## BC₂N (No. 156)
HSE06 results
computed minimum direct band gap: 7.38 eV

## SbBr₂Cl (No. 62)
r²SCAN+rVV10 results
atomic volume: 31.8 Å^3/atom

## Ga₂Os₃Ge₃ (No. 118)
r2SCAN results
atomic volume: 15.1 Å^3/atom

## TlCdAu₄Rb₄ (No. 12)
r2SCAN results
net magnetization: 0.00 Bohr magnetons per atom

## Zr₂Na₅S₃ (No. 187)
r2SCAN results
density: 2.56 g cm⁻³
energy relative to competing phases: 108 meV per atom
energy of cohesion: 3.60 eV/atom
N(E_F): 0.47 per eV per atom

## Tl2PbSiTe4 (I-42m)
r²SCAN+rVV10 results
density: 7.24 g cm⁻³
energy relative to competing phases: 23 meV per atom
energy of cohesion: 3.13 eV/atom

## NiKO₂ (No. 12), start: r²SCAN
G0W0 from r²SCAN results
E_g (G0W0/r2SCAN): 1.50 eV
minimum spin-conserving direct band gap (r2SCAN+G0W0): 1.65 eV
splitting between majority- and minority-spin conduction band minima in r²SCAN-based G0W0: 0.00 eV
VBM spin splitting from G0W0 with an r2SCAN starting point: 0.00 eV

## Ag2HgSnS4 (Pc)
r²SCAN+rVV10 results
density: 5.66 g cm⁻³
energy relative to competing phases: 16 meV per atom
energy of cohesion: 3.15 eV/atom
measured: Ag2HgSnS4 (orthorhombic): density 5.774 g/cm³ (calculated from lattice parameters, X-ray)

## β-InCl (No. 63)
PBE results
computed minimum direct band gap: 1.67 eV

## BeP₂N₄ (No. 11)
PBE results
shear modulus G: 121 GPa
modulus of elasticity: 299 GPa

## AgCoF3 (R-3c), double counting: following, kelvin: 600
PBEsol+DMFT at 600 K, paramagnetic results
DMFT bandgap E_g in the PM phase: 2.6 eV
largest long-time local moment (z component, paramagnetic DMFT): 2.9 μ_B
largest instantaneous local magnetic moment along one axis from DMFT: 2.94 μ_B

## Al₂CuLiSe₄ (No. 82)
HSE06 results
atomic volume: 22.4 Å^3/atom

## GaEuO₂Cl (No. 12)
r2SCAN results
density: 5.52 g cm⁻³
energy relative to competing phases: 43 meV per atom
energy of cohesion: 4.91 eV/atom

## S₃Cl (No. 2)
r²SCAN+D4 results
formation energy: -0.01 eV/atom

## AuCl (No. 67)
HSE06 results
computed minimum direct band gap: 3.02 eV

## Cs2CeI6 (Fm-3m)
PBE results
atomic volume: 50.8 Å^3/atom